Calculated properties

compound; space group; functional; remark; result
Fe₅S₁₂; C2/m; r2SCAN+rVV10; -; "density 4.59 g/cm³; energy relative to competing phases 73 meV atom⁻¹; cohesion energy 4.05 eV atom⁻¹"
RhGeP; P2₁/c; r²SCAN; -; "density 7.26 g/cm³; energy relative to competing phases 54 meV atom⁻¹; cohesion energy 4.74 eV atom⁻¹; DOS(E_F) 0.21 per eV per atom"
SiC (polytype 4H, dopant Al, dopant concentration 10^17.5/cm³, growth temp. 1400 °C, anion share 1); -; HSE06 defect energies in mass action; an upper limit; log10 of the number of compensating elementary charges per cm³ 12
PbCuBr₃; Cmcm; r2SCAN+rVV10; -; volume 27.1 A^3/atom